Simulation summary

According to TASK, near-interfacial V_O defect with one H atom added, a-Al2O3 on a-SiO2 (2.6 Å into the amorphous Al2O3 from interface 1) (remark: one site in one model; a metastable level in HSE06; includes a wider rearrangement of the stack; the same calculation in HSE06 missed its lab check) has a thermodynamic transition level ε(+1/0) relative to the valence band maximum of amorphous Al2O3 of 4.73 eV.